Computed values

FeCoB2 (Amm2) by DFT (LDA) → net magnetic moment μ 0.15 μB per atom